Simulation summary

* GaCr2W in P4/mmm, #123: r²SCAN + spin-orbit coupling orbital moment of W for c-axis magnetisation -0.020 μ_B, orbital moment of Cr for c-axis magnetisation -0.011 μ_B, m_orb(W) for M ∥ a -0.033 μ_B
* BaCa2Zn in Immm: r2SCAN meta-GGA plasma frequency ω_p 2.83 eV, rms Fermi velocity ⟨v_F²⟩^(1/2) 3.82 ×10⁵ m/s, bulk resistivity × electron mean free path 25.8 ×10⁻¹⁶ Ω m², minimum plasma frequency 2.62 eV, largest principal value of ω_p 3.02 eV, resistivity scaling figure of merit ρλ for the best axis 24.1 ×10⁻¹⁶ Ω m²